DFT results

According to r²SCAN ΔSCF on r²SCAN+rVV10 geometries, a C atom (bonded to O, and to Si of the surface) of intact adsorbed CO on clean Si₀.₅Ge₀.₅(100)-p(2×2) with buckled dimers (θ = 0.82 nm⁻²) (remark: not checked against measurements; one random arrangement of the alloy; less sure, as electrons probably drifted into a level that the hole pulls down) has a C 1s binding energy minus that of C bonded to O in gaseous CO of -4.76 eV and an electronic relaxation part of the carbon 1s XPS shift, referenced to C attached to O in CO vapour of -6.24 eV. According to HISS, an O vacancy near the interface of amorphous HfO2 on amorphous SiO2 (model 2) (1.8 Å into the amorphous HfO2 from interface 1, total charge 0, reaction: among the atoms of the O vacancy + H2, a step that breaks Hf-O, Hf-O, Hf-H, Hf-H, Hf-O and Hf-O and forms Hf-H, Hf-H, Hf-O and Hf-H) (remark: one path at one site in one model; not checked against measurements) has a ΔE_rxn of -0.80 eV. At the rev-vdW-DF2 level, an ordered monolayer of the carboxylic acid C12H22O2 (R-COOH → RCOO* + ½ H2, R = undec-10-enyl) on pristine (111) facet of Ir (molecular coverage 5.24 nm⁻², 1 per periodic cell) (remark: not checked against measurements; a thicker slab probably binds a little more strongly) shows a ΔE_rxn per molecule (vs uncoated surface + gas, negative if favourable) of -1.54 eV and an areal reaction energy ΔE/A (uncoated surface and gas as reference, ΔE < 0 favorable) of -8.1 eV/nm². At the RPBE ΔSCF on r²SCAN+rVV10 geometries level, a P atom (bonded to 3 Cl, and to Co of the surface) of intact adsorbed PCl3 on clean Si-Co-Si trilayer-terminated CoSi₂(111) (θ = 0.91 nm⁻²) (remark: not checked against measurements; at best metastable, as a reacted form is lower) shows a XPS chemical shift of P 2p3/2 vs. P bonded to 3 Cl in PCl₃(g) (adsorbate-free surface work function added) of -2.43 eV. At the r²SCAN+rVV10 level, the band of the O-H stretch of weakly hydrogen-bonded OH bonded to Si (one mode per cell) at the reacting site before the step O-Ru(C5H5)(CO)2* + H2O → O-Ru(OH)(CO)2* + CpH (earlier: RuCpEt(CO)2 binds at O-H and loses Et as C2H6) on α-cristobalite SiO₂(101) surface with 4.9 single silanol groups per nm² (in-plane cell area of 1.6 nm²) (remark: such values missed their lab check in r2SCAN+rVV10; rough for a hydrogen-bonded group) shows an anharmonic wavenumber estimated from a Morse potential of 3636 cm^-1. At the ωB97M-V/C-PCM//B3LYP-D4 with no outer waters level, the aqueous equilibrium [In(C3H4N2)2(H2O)4]³⁺ + C3H4N2 ⇌ [In(C3H4N2)3(H2O)3]³⁺ + H2O (ligand, in any protonation state: imidazole) (remark: the same calculation in ωB97M-V/SMD missed its lab check) shows a log10 of the complex formation constant at 25 °C of 10.5. According to r²SCAN+rVV10//rev-vdW-DF2, the reaction N2H4* → 2 NH2* on Ru(10-15) precovered with 1.2 dmbd per nm² (1.69 nm² cell, dmbd: 2,3-dimethylbutadiene) (remark: the same calculation in rev-vdW-DF2 missed its lab check on clean surfaces' barriers) has a reaction barrier measured from the adsorbed reactant of 0.55 eV and an E_a of the reverse step, with the products adsorbed apart as the reference of 3.24 eV. At the HSE06 level, a substitutional Au atom (Au_{C}) in carbon (space group Fd3̄m) (charge +2, spin 1/2, about C3v symmetry, nucleus: Au with 7 C at 1.89 to 2.54 Å, part of the defect, 1.89 Å from the atom with the most spin) shows a spin-up minus spin-down electron count in the atom's Voronoi cell of 0.160 electrons, a spin-up minus spin-down s occupation in the atom's PAW sphere of -0.001 electrons, a p-orbital spin population in the atom's PAW sphere of 0.158 electrons and a d-orbital spin population in the atom's PAW sphere of 0.071 electrons. According to r2SCAN, K-for-Cu substitution in amorphous Cu₅₀Ta₅₀ (average over sites) (remark: a learned potential made the glass) has a QTAIM charge of K of 0.48 e, an atoms-in-molecules (AIM) volume of K of 13.7 Å³, a magnetic moment of K of 0 Bohr magnetons and a d_NN of K of 2.58 Å. According to HSE06, a Ba-on-Al substitution (Ba_{Al}) in aluminum antimonide (Δμ_i = 0 for all elements, relative to the elemental phases) (remark: not checked against measurements) has a formation energy with the Fermi level at midgap of 1.06 eV, a stable charge state q at midgap E_F of -1 e, an E_form at the VBM (q = 0) of 1.26 eV and an E_form at the VBM (q = -1) of 1.94 eV. According to r²SCAN+rVV10, the reaction Si-C + H2S → Si-SH + H-C of one molecule with one Si-C bond in amorphous silicon oxycarbide with 9% C and no H (modelled as Si42C10O64) (at one 1.94 Å bond picked for a low transition state, with the attacked Si bonded to 3 O and 1 C, and the leaving C to 4 Si at angles of 106°, 110° and 114° to the bond) (remark: this method missed its lab check on reaction energies; the glass is a bond-switching model) has a reaction free energy ΔG (T = 25 °C, p = 1 bar for each gas) of 0.37 eV, a reaction free energy ΔG (T = 400 °C, p = 1 bar for each gas) of 1.02 eV and a reaction free energy ΔG (T = 900 °C, p = 1 bar for each gas) of 1.85 eV. At the r2SCAN level, a Ga atom (neighbours O at 1.85, 1.86 and 1.93 Å; H at 1.58 Å; nearest metal In at 3.05 Å; 1.58 Å from the defect) at an O vacancy holding one H (charge +1; as H on metal; the missing O was bonded to 2 In and 1 Ga; nearest metals Ga at 1.8 Å, In at 2.5 Å, In at 2.5 Å, Zn at 3.2 Å and In at 3.6 Å) in In-Ga-Zn oxide (amorphous, 5:1:6 metal atomic ratio) (remark: such values missed their lab check; a learned potential made the glass) shows a ⁷¹Ga quadrupolar coupling constant C_Q of -20.4 MHz and an EFG asymmetry parameter η of 0.78.